Simulation summary

* NaGaCr2O8(110) slab [C2/m], a half layer of O termination above Cr, a half layer of O and 2 O: r2SCAN position of filled surface states above the valence band edge 0.81 eV, isotropic part of the surface stress tensor (positive for tension) 0.3 N/m
* SrV4O10(010) slab [P-1], VO2 termination above O: r2SCAN+U position of filled surface states above the valence band edge 0.28 eV, onset of empty surface states below the bulk CB edge 0.13 eV, isotropic part of the surface stress tensor (positive for tension) 1.5 N/m